First-principles data

1. CaYAgSe$_{3}$ in #11, at T = 300 K: r2SCAN meta-GGA κ$_{lat}$ (a axis) 1.1 W/mK, κ$_{lat}$ (b axis) 1.5 W/mK, lattice part of the thermal conductivity along c 0.96 W/mK
2. BaMg$_{2}$Sb$_{2}$ in #139, at T = 600 K: r2SCAN+rVV10 phonon thermal conductivity 1.1 W/mK, lattice thermal conductivity κ$_{l}$ in the absence of isotopic disorder 1.1 W/mK, lattice thermal conductivity including grain-boundary scattering (100 nm grains) 0.94 W/mK, lattice contribution to the thermal diffusivity 0.82 mm²/s, ρc_v 1.34 MJ/(m³ K), anharmonic phonon linewidth as a percentage of phonon frequency (weighted by heat capacity) 4.9
3. IrP$_{2}$ in #14, at T = 600 K: r2SCAN meta-GGA κ$_{lat}$ (a axis) 22 W/mK, κ$_{lat}$ (b axis) 24 W/mK, lattice part of the thermal conductivity along c 25 W/mK
4. GeAs$_{2}$O$_{7}$ in #2, at T = 300 K: r2SCAN meta-GGA κ$_{lat}$ (a axis) 9.7 W/mK, κ$_{lat}$ (b axis) 6.5 W/mK, lattice part of the thermal conductivity along c 5.5 W/mK
5. Sr2GaGeN in P21/m, at 600 K: r2SCAN meta-GGA κ$_{lat}$ (a axis) 1.7 W/mK, κ$_{lat}$ (b axis) 2.6 W/mK, lattice part of the thermal conductivity along c 1.2 W/mK
6. KGaPH in #156, at T = 300 K: r2SCAN meta-GGA κ$_{lat}$ (a axis) 5.4 W/mK, κ$_{lat}$ (b axis) 5.4 W/mK, lattice part of the thermal conductivity along c 3.3 W/mK
7. BiAl2Se4 in P4/nnc, at 300 K: r2SCAN+rVV10 κ$_{lat}$ (a axis) 2.5 W/mK, κ$_{lat}$ (b axis) 2.5 W/mK, lattice part of the thermal conductivity along c 4.9 W/mK
8. LaCuSeS in #14, at T = 300 K: r2SCAN meta-GGA κ$_{lat}$ (a axis) 1.2 W/mK, κ$_{lat}$ (b axis) 1.7 W/mK, lattice part of the thermal conductivity along c 1.4 W/mK